orthorhombic ordered Sr₀.₅Ca₀.₅Y₂O₄ (Amm2) by r2SCAN → maximum distance from Ca to its first-shell neighbors 2.309 Å
VMnCoNi (Pmmm) by r2SCAN (remark: doubtful: it relaxed to a cell whose proportions differ from the given one's by over 8%) → net magnetization 0.70 μB per atom
Hf2Ge (I4/mcm), +3% uniaxial strain along [110] by r2SCAN → average transverse strain -0.695 %
hexagonal Ni₇Ge₃Si (P6̄m2) by SevenNet-l3i5 (machine-learned potential) → bulk modulus 182 GPa
B2 IrAl (Pm-3m), +1.5% uniaxial strain along [001] by r2SCAN (remark: doubtful) → Fermi velocity averaged over the Fermi surface 4.215 10⁵ m/s
triclinic C₆H₅BrN₂ (P1̄) by r2SCAN+D4 → atomic volume 12.3 Å³ per atom
tetragonal LaPtPdIn₂ (P4/nmm), under +2.25% shear between [110] and [001] by PBEsol (remark: doubtful) → ⟨dNN⟩ 2.782 Å, d_min(Pt–first shell) 2.665 Å, maximum distance from Pt to its first-shell neighbors 2.803 Å
cubic Cs₂NaZnF₆ (Fm3̄m) by HSE06 (remark: doubtful: the average over energy may be far from the value at the Fermi level itself, and can even change the other way) → N(E) within ~0.2 eV of EF 0.773 states/eV per atom
rhombohedral ScGe₃O₆H₃ (R3m) by r2SCAN → mass density 3.276 g/cc, ⟨dNN⟩ 1.405 Å, unit-cell parameter a 11.32 Å, length of lattice vector c 4.961 Å, average distance from the Ge site to its first coordination shell 1.737 Å
orthorhombic BaLuAuS₂Te (Cmcm) by PBEsol → calculated Eg (direct) 0.533 eV
Sc5IrIn4 (P4/mmm), -0.5% biaxial strain in the (001) plane by r2SCAN → lattice strain Δd/d0 of the (001) planes 0.860 %
monoclinic Ni₄IrCu₂ (C2/m) by PBEsol → lowest optical-branch frequency at the BZ center (negative for an imaginary mode) 111.2 1/cm